{"formula": "bare rutile SnO2(110) after adsorption of 1.6 H per nm²", "case": "1.29 nm² surface cell", "xc": "r2SCAN+rVV10", "remark": "electrons probably enter the slab's conduction band, so it's sensitive to the cell and method; from a provisional projection; sensitive to the slab's thickness", "back-bond strength as mean ICOHP before modification, O–Sn bonds that stay intact at surface O bonding to 1 added H [eV]": -6.07, "⟨ICOHP⟩ of intact O–Sn backbonds, after modification, surface O with 1 added H [eV]": -3.99}